According to r2SCAN on HSE06 geometries, iridium on the silicon site in alpha-quartz silica (P3221) (q = +2, S = 1/2, approximately C2 symmetry) has a total iridium spin population of 0.46 electrons, a total oxygen spin population of 0.54 electrons and a total silicon spin population of 0.01 electrons.
According to ωB97M-V/SMD//B3LYP-D4 with no outer waters, the aqueous species Ce(C2O4)2(H2O)4⁻ (dodecahedral, doublet, ligand bound by 4 carboxyl O; ligand, in any protonation state: oxalate) has a HOMO energy of -8.414 eV, an orbital energy of the possibly diffuse LUMO of 0.473 eV, a solvation energy from a continuum solvent model of -615.1 kJ/mol and a magnitude of the dipole moment with the center of mass as origin of 36.36 D.
According to r2SCAN+rVV10, one Ar atom in amorphous AlN (remark: not checked against measurements; a learned potential made the glass; in some cells a lower path may be missing, or one of the path's saddles is unconfirmed, so the barrier may be too low) has a median permeation barrier over 5 cells (highest point on the lowest-barrier path through the glass, relative to the free gas) of 7.37 eV and a ZPE-corrected permeation barrier (highest point on the lowest-barrier path through the glass, relative to the free gas, median of 5 cells) of 7.41 eV.
At the detailed balance with unit sticking on optB88-vdW//rev-vdW-DF2 level, WBr4/W(110) (remark: the same calculation in rev-vdW-DF2 missed its lab check on binding energies; some starts fell apart, so it may be short-lived) shows a common logarithm of the desorption rate coefficient k_des in s⁻¹ at 200 °C of -41.2, a common logarithm of the desorption rate coefficient k_des in s⁻¹ at 300 °C of -30.8 and a common logarithm of the desorption rate coefficient k_des in s⁻¹ at 400 °C of -23.6.
According to RPBE//rev-vdW-DF2, the reaction Ru(C6H6)* → Ru* + C6H6* on Ru(10-15) has an E_a from the adsorbed reactant of 1.15 eV.
At the DFT (r2SCAN) level, the (-121) twin boundary of monoclinic ZrO2 (remark: not checked against measurements) shows a perfect-crystal cleavage energy for the planes of the boundary of 3.57 J m-2.
According to r2SCAN+rVV10, the reaction O-H* + MoCl5 → O-MoCl4* + HCl at a full inhibitor layer of (dimethylamino)trimethylsilane (bound by SiMe3(NMe2) + H* → SiC3H9* + C2H7N; 2.8 per nm²) on Cu2O(100) with 5.6×10¹⁴ cm⁻² bridging OH (copper native oxide model) (in-plane cell area 1.43 nm²) (remark: not checked against measurements; an unconfirmed saddle) has a ΔE_TS (vs. separated reactants) of 1.04 eV and a shift of the transition-state energy by the inhibitor, inhibited less uninhibited surface, each at its best site of 3.28 eV.
At the ωB97M-V/SMD//B3LYP-D4 with no outer waters level, Sn(NH3)2(OH)(H2O)⁺ (aq) (distorted seesaw, singlet) shows an IAO-derived charge on the tin atom of 1.06 e, a mean IAO partial charge per coordinated ammonia molecule of 0.24 e, a total IAO partial charge of the H₂O ligand of 0.08 e, a partial charge on the hydroxide ligand from intrinsic atomic orbital analysis of -0.62 e and a most positive IAO partial charge among the hydrogen atoms of 0.419 e.
At the HISS level, interstitial hydrogen in amorphous indium zinc oxide (In:Zn = 1:1) (162-atom supercell, sample 6, E_F at the CBM, referenced to ½H2) (remark: a learned potential made the glass; not checked against measurements; the trap may ionise in a larger cell) shows a minimum E_form over sites (q = -1, hydroxyl next to 2 trapped electrons) of -0.11 eV.
At the transition-state theory on r2SCAN+rVV10 level, the reaction P=O + H2O → P(OH)-OH of one molecule with one P=O bond in phosphosilicate glass with one P to eight Si (modelled as Si32P4O74) (at one 1.45 Å bond picked for a low transition state, with the attacked P bonded to 4 O, and the double bond's O to 1 P) (remark: not checked against measurements; the glass is a bond-switching model; may be several orders of magnitude too high; no tunnelling or back reaction) shows a log10 of the rate constant in s⁻¹ from the pre-reaction complex at 25 °C of -7.3 and a log10(r/s⁻¹) for the per-bond rate r at 25 °C and an equilibrium gas pressure of 1 bar of -7.3.
According to RPBE on rescaled r2SCAN geometries, a free-standing 0.99 nm diameter [100] nanowire of niobium phosphide (I41md) (modeled as a periodic Nb8P8 cell of 16 atoms) (remark: not checked against measurements) has an E − E_bulk per atom at 0 K of 0.803 eV/atom and an effective surface energy γ_eff at 0 K (excess energy per nominal area) of 1.96 J m-2.
According to harmonic transition-state theory on RPBE//rev-vdW-DF2, the reaction CH2C* → CH2* + C* on Si-terminated NiSi2(111) (remark: the surface itself rearranges; a much lower path may exist) has a log10 of the forward rate coefficient in s⁻¹ at 200 °C of -15.1, a log10 of the forward rate coefficient in s⁻¹ at 300 °C of -10.1, a log10 of the forward rate coefficient in s⁻¹ at 400 °C of -6.6 and a log₁₀(k_−1/s⁻¹), reverse step, per site with θ = 1 for each reacting adsorbate, T = 300 °C of 1.6.
At the PBE0-D3(BJ) on r2SCAN+rVV10 geometries level, the reaction Si-O + NH3 → Si-NH2 + H-O of one molecule with one Si-O bond in amorphous Si2N2O (at one 1.64 Å bond picked as typical, with the attacked Si bonded to 1 O and 3 N, and the leaving O to 2 Si at an angle of 114° to the bond) (remark: a learned potential made the glass) shows a calculated E_LUMO − E_HOMO at Γ for the starting cell without the molecule of 4.96 eV and a calculated E_g(Γ) of the cell in the reactant complex of 5.00 eV.
According to hybrid DFT (HSE06), H on Se's site in free-standing monolayer 2H-MoSe2 (remark: not checked against measurements) has an uncharged-defect formation energy (μ from H2 gas and solid Se) of 2.37 eV.
According to r2SCAN+rVV10, the reaction Si-N + H2O → Si-OH + H-N of one molecule with one Si-N bond in a-SiBCN containing 8 at.% H (Si28B24N54C8H10 cell) (one representative scissile bond (1.74 Å), attacked Si centre bound to 4 N, leaving-group N bound to 1 B and 2 Si at 116° and 121° to the scissile bond) (remark: barely checked against measurements; the glass is a bond-switching model; other bonds change too; this glass's gap and easiest reactions may be those of defects; probably about 0.2 eV too low, to judge by coupled cluster on molecules; the attacked bond doesn't fully break) has an energy of the transition state with respect to the separated reactants (free molecule and glass) of 1.26 eV and a reaction barrier measured from the molecule's most stable state beside the bond of 1.15 eV.
According to ωB97M-V//r2SCAN+rVV10, the reaction O-H* + Ru(tmm)(CO)3 → O-Ru(CO)3(tmm·H)* (Ru(tmm)(CO)3 = tricarbonyl(trimethylenemethane)ruthenium) on amorphous MoO3 with an OH density of 4.1 nm⁻², as a model of native Mo oxide (in-plane cell area 1.46 nm²) (remark: not checked against measurements; one patch of a glass that a learned potential made) has a reaction energy with the products still adsorbed, referenced to the separated reactants of -1.50 eV.